DFT results

CPbZr2 MAX phase
functional: DFT-r2SCAN
shear modulus G: 76.1 GPa
modulus of elasticity: 190 GPa
negative ratio of transverse to axial strain: 0.25
theoretical density: 8.93 g/cc
bulk modulus: 125 GPa
universal elastic anisotropy index: 0.01
expt.: density 9.2 g/cm³ (M2AX (211 MAX phase), theoretical density from lattice parameters)

Ca2Ge4MnRh3 [P-4m2]
functional: DFT-r2SCAN
shear modulus G: 31.3 GPa
modulus of elasticity: 85.7 GPa
negative ratio of transverse to axial strain: 0.37
theoretical density: 6.75 g/cc
bulk modulus: 108 GPa
universal elastic anisotropy index: 0.47

Ba3In2Pt7 [R-3m]
functional: DFT-r2SCAN
shear modulus G: 41.3 GPa
modulus of elasticity: 109 GPa
negative ratio of transverse to axial strain: 0.33
theoretical density: 12.9 g/cc
bulk modulus: 104 GPa
universal elastic anisotropy index: 0.25

HfNb5Mo4 [P4/mmm]
functional: DFT-r2SCAN
shear modulus G: 54.6 GPa
modulus of elasticity: 150 GPa
negative ratio of transverse to axial strain: 0.37
theoretical density: 9.84 g/cc
bulk modulus: 193 GPa
universal elastic anisotropy index: 1.3

Al4CO3Ti8 [P-3m1]
functional: DFT-r2SCAN
shear modulus G: 103 GPa
modulus of elasticity: 255 GPa
negative ratio of transverse to axial strain: 0.23
theoretical density: 4.37 g/cc
bulk modulus: 160 GPa
universal elastic anisotropy index: 0.08

Al6PtY [P4/mmm]
functional: DFT-r2SCAN
shear modulus G: 53.1 GPa
modulus of elasticity: 135 GPa
negative ratio of transverse to axial strain: 0.27
theoretical density: 4.92 g/cc
bulk modulus: 98.8 GPa
universal elastic anisotropy index: 0.23

Ir7P6Sc4 [Im-3m]
functional: DFT-r2SCAN
shear modulus G: 71.7 GPa
modulus of elasticity: 193 GPa
negative ratio of transverse to axial strain: 0.34
theoretical density: 11.3 g/cc
bulk modulus: 206 GPa
universal elastic anisotropy index: 0.41

Ru2Zr3 [P4/mmm]
functional: DFT-r2SCAN
shear modulus G: 75.6 GPa
modulus of elasticity: 195 GPa
negative ratio of transverse to axial strain: 0.29
theoretical density: 8.58 g/cc
bulk modulus: 157 GPa
universal elastic anisotropy index: 0.30